Computed values

compound & space group & system & functional & remark & result \\
\hline
Eu$_2$GeOsO$_8$ & #5 & - & r²SCAN & - & site-projected magnetic moment of Os 0.55 μ_B \\
monoclinic Tl2SmP2S7 & C2/c & - & HSE06 & 4f levels left out & theoretical minimum direct band gap 3.11 eV; theoretical electronic band gap E$_g$ with SOC included 3.04 eV; theoretical direct gap E$_g$,dir with spin-orbit coupling included 3.06 eV \\
La8YIn2 & Immm & - & r²SCAN & - & average QTAIM charge of La 0.44 e; average QTAIM charge of Y 0.02 e; average QTAIM charge of In -1.78 e \\
Na$_3$Tm$_2$BiS$_6$ & #12 & - & r²SCAN & - & number of 5d electrons per thulium atom in filled states 1.8; number of 6s electrons per bismuth atom in filled states 2.0; centroid of the occupied Bi 6s PDOS (E$_{VBM}$ = 0) -9.34 eV; number of 6p electrons per bismuth atom in filled states 2.1; number of 3p electrons per sulfur atom in filled states 4.9; centroid of the occupied S 3p PDOS (E$_{VBM}$ = 0) -1.77 eV \\
Pt3Cd & Cmmm & - & r²SCAN & - & ΔH$_f$ -0.24 eV per atom \\
Ca$_4$ZrPd$_5$ & #123 & - & r²SCAN & - & colour parameter L* 83; CIELAB a* 0.00; CIELAB yellow-blue coordinate b* 16; CIELAB chroma C* 16 \\
ScMgPt$_2$ & #65 & - & r²SCAN & - & mean Sc Bader volume 9.8 Å^3; mean Mg Bader volume 5.3 Å^3; mean Pt Bader volume 25.7 Å^3 \\
NiMn$_2$SnO$_6$ & #1 & - & r2SCAN+U & - & stiffness matrix element C$_{11}$ 305 GPa; stiffness matrix element C$_{12}$ 149 GPa; stiffness matrix element C$_{13}$ 120 GPa; stiffness matrix element C$_{22}$ 287 GPa; stiffness matrix element C$_{23}$ 126 GPa; stiffness matrix element C$_{33}$ 270 GPa \\
YCuSc$_4$S$_8$ & #160 & - & r²SCAN & - & stiffness matrix element C$_{11}$ 114 GPa; stiffness matrix element C$_{12}$ 54.7 GPa; stiffness matrix element C$_{13}$ 52.7 GPa; stiffness matrix element C$_{33}$ 126 GPa; stiffness matrix element C$_{44}$ 24.0 GPa; stiffness matrix element C$_{14}$ 5.5 GPa \\
TiPt$_2$Au & #59 & - & r²SCAN & - & volume-normalized absorption cross section of a small nanosphere in water (400–700 nm) 9.0 μm²/μm³; volume-normalized absorption cross section of a small nanosphere in water (700–1350 nm) 3.6 μm²/μm³ \\
SrSn$_3$Te$_4$ & #123 & - & r2SCAN+rVV10 & - & mean Sr Bader volume 19.7 Å^3; mean Sn Bader volume 26.6 Å^3; mean Te Bader volume 41.6 Å^3 \\
ErY$_2$In$_3$Te$_6$ & #12 & - & HSE06 & 4f levels left out & theoretical minimum direct band gap 0.91 eV \\
Rh$_3$Be$_5$ & #65 & - & r²SCAN & - & number of 4d electrons per rhodium atom in filled states 8.3; DOS-weighted average of E − E$_F$ over occupied Rh 4d states -3.29 eV \\
PdAuGa & P-62m & - & r²SCAN & - & average QTAIM charge of Pd -0.27 e; average QTAIM charge of Au -0.41 e; average QTAIM charge of Ga 0.68 e \\
La2AuSb & Cmcm & - & r2SCAN+rVV10 & - & ⟨ε$_2$^inter⟩ (800–2500 nm) 18 \\
Hf$_4$NbZn$_5$ & #123 & - & r²SCAN & - & electronic density of states at the Fermi level N(E$_F$) 0.22 per eV per atom \\
RbLaVS4 & P-1 & - & r2SCAN+rVV10 & - & J$_s$ 0.061 T \\
SrPdPt & #74 & - & r²SCAN & - & compression modulus 110 GPa \\
Sc$_2$AlSnC & #123 & - & r²SCAN & - & volume-normalized absorption cross section of a small nanosphere in water (400–700 nm) 13 μm²/μm³; volume-normalized absorption cross section of a small nanosphere in water (700–1350 nm) 6.0 μm²/μm³ \\
Ba$_2$Au$_5$Zn$_5$ & #38 & - & r²SCAN & - & ΔH$_f$ -0.54 eV per atom \\
Ca$_2$LaAu$_2$ & #59 & - & r²SCAN & - & average QTAIM charge of Ca 1.31 e; average QTAIM charge of La 1.37 e; average QTAIM charge of Au -1.99 e \\
RbTl2SnBr5 & Cmcm & 119Sn Mössbauer spectrum & r2SCAN+rVV10 & - & δ(Sn) relative to CaSnO$_3$ or SnO$_2$ 3.94 mm/s; nuclear quadrupole splitting of Sn -0.27 mm/s; Sn-site V$_{zz}$ 3.14 ×10²¹ V/m²; EFG asymmetry (Sn) 0.37 \\
RhHf$_2$N$_2$ & #139 & - & r²SCAN & - & volume-normalized absorption cross section of a small nanosphere in water (400–700 nm) 17 μm²/μm³; volume-normalized absorption cross section of a small nanosphere in water (700–1350 nm) 9.2 μm²/μm³ \\
HfMnRuPt & #216 & - & r²SCAN & - & J$_s$ 0.90 T; spin polarization of the density of states at the Fermi level 5 % \\